With DFT (LDA), we obtain for a 6-layer stack of WSe2 in AbA BcB AbA BcB CaC AbA stacking (sites labeled bottom to top, uppercase for anions and lowercase for cations) (remark: not checked against measurements) an average electrostatic potential at the atoms of layer 2 relative to those of layer 1 (layers numbered from the bottom) of -49.7 mV, an average electrostatic potential at the atoms of layer 3 relative to those of layer 2 (layers numbered from the bottom) of 60.8 mV, an average electrostatic potential at the atoms of layer 4 relative to those of layer 3 (layers numbered from the bottom) of -63.6 mV, an average electrostatic potential at the atoms of layer 5 relative to those of layer 4 (layers numbered from the bottom) of -65.5 mV and an average electrostatic potential at the atoms of layer 6 relative to those of layer 5 (layers numbered from the bottom) of -78.3 mV.
Calculations on MoS2 6-layer stack, stacking order AbA CaC AbA CaC AbA BcB (bottom to top) (sites labeled bottom to top, uppercase for anions and lowercase for cations) with DFT (LDA) (remark: not checked against measurements) yield an average electrostatic potential at the atoms of layer 2 relative to those of layer 1 (layers numbered from the bottom) of 95.0 mV, an average electrostatic potential at the atoms of layer 3 relative to those of layer 2 (layers numbered from the bottom) of -79.2 mV, an average electrostatic potential at the atoms of layer 4 relative to those of layer 3 (layers numbered from the bottom) of 79.0 mV, an average electrostatic potential at the atoms of layer 5 relative to those of layer 4 (layers numbered from the bottom) of -81.4 mV and an average electrostatic potential at the atoms of layer 6 relative to those of layer 5 (layers numbered from the bottom) of -96.6 mV.
With rev-vdW-DF2 with spin-orbit coupling, we obtain for a 6-layer stack of BN in Ab Bc Ab Ca Bc Ca stacking (sites labeled bottom to top, uppercase for anions and lowercase for cations) (remark: not checked against measurements) an average electrostatic potential at the atoms of layer 2 relative to those of layer 1 (layers numbered from the bottom) of 157.2 mV, an average electrostatic potential at the atoms of layer 3 relative to those of layer 2 (layers numbered from the bottom) of -134.0 mV, an average electrostatic potential at the atoms of layer 4 relative to those of layer 3 (layers numbered from the bottom) of -141.9 mV, an average electrostatic potential at the atoms of layer 5 relative to those of layer 4 (layers numbered from the bottom) of -138.0 mV and an average electrostatic potential at the atoms of layer 6 relative to those of layer 5 (layers numbered from the bottom) of 102.9 mV.
With r2SCAN+rVV10, we obtain for 4-layer GaSe with AbbA BccB CbbC BaaB stacking (sites labeled bottom to top, uppercase for anions and lowercase for cations) (remark: not checked against measurements) an average electrostatic potential at the atoms of layer 2 relative to those of layer 1 (layers numbered from the bottom) of -10.9 mV, a charge transfer (CT) in electrons from lower layer 1 to upper layer 2 of 0.60 ×10¹² cm⁻², an average electrostatic potential at the atoms of layer 3 relative to those of layer 2 (layers numbered from the bottom) of 0.8 mV, a charge transfer (CT) in electrons from lower layer 2 to upper layer 3 of -0.04 ×10¹² cm⁻², an average electrostatic potential at the atoms of layer 4 relative to those of layer 3 (layers numbered from the bottom) of -25.4 mV and a charge transfer (CT) in electrons from lower layer 3 to upper layer 4 of 0.71 ×10¹² cm⁻².
Calculations on a 6-layer stack of WS2 in AbA BcB CaC AbA CaC AbA stacking (sites labeled bottom to top, uppercase for anions and lowercase for cations) with rev-vdW-DF2 with spin-orbit coupling (remark: not checked against measurements) yield an average electrostatic potential at the atoms of layer 2 relative to those of layer 1 (layers numbered from the bottom) of -51.7 mV, an average electrostatic potential at the atoms of layer 3 relative to those of layer 2 (layers numbered from the bottom) of -60.6 mV, an average electrostatic potential at the atoms of layer 4 relative to those of layer 3 (layers numbered from the bottom) of -59.7 mV, an average electrostatic potential at the atoms of layer 5 relative to those of layer 4 (layers numbered from the bottom) of 59.1 mV and an average electrostatic potential at the atoms of layer 6 relative to those of layer 5 (layers numbered from the bottom) of -67.9 mV.